crystal	case	functional	remark	result
amorphous In-Ga-Zn oxide (In:Ga:Zn = 5:1:6)	In atom (with a share of the trapped electrons; neighbours O at 2.18, 2.25 and 2.27 Å; nearest metal Zn at 2.56 Å; 3.16 Å from the defect) at an O vacancy holding one H (charge -1; as H on metal; the missing O was bonded to 2 In and 2 Zn; nearest metals Zn at 1.9 Å, In at 2.1 Å, In at 2.1 Å, Zn at 2.5 Å and In at 3.2 Å)	HSE06 on r²SCAN geometries	such values missed their lab check, which had only other elements; a learned potential made the glass; it may ionize in a larger cell; metals trap two of the electrons, and in HSE06 such forms are almost never as stable as charge +1	¹¹⁵In NQCC (C_Q) -358 MHz; η (EFG) 0.79
amorphous In-Ga-Zn oxide (In:Ga:Zn = 5:1:3)	In atom (bonded to 6 O; 2.94 Å from the defect) at interstitial H (charge -1; as H on metal; nearest metals Zn at 1.6 Å, Zn at 1.7 Å, Zn at 2.9 Å, In at 2.9 Å and Ga at 3.0 Å)	r2SCAN	such values missed their lab check, which had only other elements; a learned potential made the glass; usually not the lowest form at this charge	¹¹⁵In NQCC (C_Q) 190 MHz; η (EFG) 0.52
amorphous InGaZnO4 of low density (4.75 g/cm³)	In atom (neighbours O at 2.13, 2.14, 2.14, 2.23 and 2.29 Å; H at 1.90 Å; nearest metal Zn at 2.99 Å; 1.9 Å from the defect) at interstitial H (charge -1; as H on metal; nearest metals In at 1.9 Å, In at 1.9 Å, Ga at 3.2 Å, Ga at 3.2 Å and Zn at 3.3 Å)	LAK on r²SCAN geometries	such values missed their lab check, which had only other elements; a learned potential made the glass; usually not the lowest form at this charge; includes a lasting rearrangement of the glass; the sign means little, as η is near 1	¹¹⁵In NQCC (C_Q) 74 MHz; η (EFG) 0.90
amorphous In-Ga oxide (In:Ga = 3:1)	In atom (with a share of the trapped electrons; neighbours O at 2.12, 2.22, 2.24, 2.27 and 2.61 Å; nearest metal In at 2.79 Å; 5.37 Å from the defect) at an O vacancy holding one H (charge -1; as H on metal; the missing O was bonded to 3 In and 1 Ga; nearest metals Ga at 1.6 Å, In at 2.3 Å, In at 2.6 Å, In at 3.0 Å and In at 3.6 Å)	HSE06 on r²SCAN geometries	such values missed their lab check, which had only other elements; a learned potential made the glass; it may ionize in a larger cell; metals trap two of the electrons, and in HSE06 such forms are almost never as stable as charge +1	¹¹⁵In NQCC (C_Q) -158 MHz; η (EFG) 0.59
amorphous mixed oxide of indium, gallium and zinc in the atomic proportions 2:1:2	In atom (bonded to 6 O; 2.91 Å from the defect) at interstitial H (charge -1; as a hydroxyl; nearest metals Ga at 2.3 Å, In at 2.4 Å, Zn at 2.7 Å, In at 2.7 Å and Zn at 2.8 Å)	HSE06 on r²SCAN geometries	such values missed their lab check, which had only other elements; a learned potential made the glass; it may ionize in a larger cell; metals trap two of the electrons, and in HSE06 such forms are almost never as stable as charge +1	¹¹⁵In NQCC (C_Q) 124 MHz
amorphous In-Zn mixed oxide with a molar In-to-Zn ratio of 1:2	In atom (with a share of the trapped electrons; neighbours O at 2.15, 2.16, 2.16, 2.33 and 2.37 Å; nearest metal Zn at 2.76 Å; 2.1 Å from the defect) at an O vacancy (charge 0; the missing O was bonded to 2 In and 2 Zn; nearest metals Zn at 1.7 Å, In at 1.8 Å, In at 2.1 Å, Zn at 2.9 Å and Zn at 3.5 Å)	LAK on r²SCAN geometries	such values missed their lab check, which had only other elements; a learned potential made the glass; it may ionize in a larger cell	¹¹⁵In NQCC (C_Q) -61 MHz; η (EFG) 0.24
amorphous mixed oxide of indium, gallium and zinc in the atomic proportions 4:2:3	In atom (bonded to 6 O; 2.65 Å from the defect) at interstitial H (charge -1; as a hydroxyl; nearest metals In at 2.3 Å, In at 2.5 Å, Zn at 2.5 Å, In at 2.6 Å and In at 2.8 Å)	r2SCAN	such values missed their lab check, which had only other elements; a learned potential made the glass; metals trap two of the electrons, and in HSE06 such forms are almost never as stable as charge +1	¹¹⁵In NQCC (C_Q) -164 MHz; η (EFG) 0.72
amorphous mixed oxide of indium, gallium and zinc in the atomic proportions 2:1:1	In atom (bonded to 6 O; 3.90 Å from the defect) at an O vacancy holding one H (charge +1; as H on metal; the missing O was bonded to 1 In, 1 Ga and 1 Zn; nearest metals Ga at 1.8 Å, In at 2.3 Å, Zn at 2.6 Å, Ga at 3.3 Å and Zn at 3.5 Å)	LAK on r²SCAN geometries	such values missed their lab check, which had only other elements; a learned potential made the glass	¹¹⁵In NQCC (C_Q) 236 MHz
amorphous In-Zn mixed oxide with a molar In-to-Zn ratio of 1:3	In atom (bonded to 5 O; 3.67 Å from the defect) at an O vacancy (charge 0; the missing O was bonded to 1 In and 3 Zn; nearest metals In at 1.7 Å, Zn at 1.8 Å, Zn at 1.9 Å, Zn at 2.3 Å and Zn at 3.4 Å)	r2SCAN	such values missed their lab check, which had only other elements; a learned potential made the glass	¹¹⁵In NQCC (C_Q) 304 MHz; η (EFG) 0.15
amorphous mixed oxide of indium, gallium and zinc in the atomic proportions 2:2:1	In atom (bonded to 6 O; to 5 O without the defect; 2.64 Å from the defect) at interstitial H (charge -1; as a hydroxyl; nearest metals Ga at 2.4 Å, In at 2.6 Å, In at 2.6 Å, In at 2.6 Å and In at 2.9 Å)	HSE06 on r²SCAN geometries	such values missed their lab check, which had only other elements; a learned potential made the glass; it may ionize in a larger cell; metals trap two of the electrons, and in HSE06 such forms are almost never as stable as charge +1	¹¹⁵In NQCC (C_Q) 203 MHz
amorphous mixed oxide of indium, gallium and zinc in the atomic proportions 1:1:2	In atom (bonded to 5 O; 3.34 Å from the defect) at an O vacancy holding one H (charge -1; as H on metal; the missing O was bonded to 1 Ga and 2 Zn; nearest metals Zn at 1.6 Å, Zn at 1.9 Å, Ga at 2.0 Å, Zn at 2.9 Å and Ga at 3.3 Å)	r2SCAN	such values missed their lab check, which had only other elements; a learned potential made the glass; it may ionize in a larger cell; metals trap two of the electrons, and in HSE06 such forms are almost never as stable as charge +1	¹¹⁵In NQCC (C_Q) -304 MHz; η (EFG) 0.21
amorphous mixed oxide of indium, gallium and zinc in the atomic proportions 1:1:4	In atom (bonded to 5 O at 2.02 to 2.26 Å), quenched structure 2, no defects	r2SCAN	such values missed their lab check, which had only other elements; a learned potential made the glass	¹¹⁵In NQCC (C_Q) -163 MHz; η (EFG) 0.34